Simulation summary

[PBEsol] tetragonal Ag₂CdI₄ (silver tetraiodocadmate) (No. 121), -2.4% (100) biaxial strain: energy relative to the unstrained cell = 2.339 meV/atom, mean in-plane stress, positive in tension = -0.453 GPa